NaCaScF6 [P-6]
functional: HSE
calculated least direct gap: 8.85 eV

Fe1 H5 Mg1 Sr1 [I4/mmm, tetragonal]
functional: r²SCAN
formation energy: -0.36 eV per atom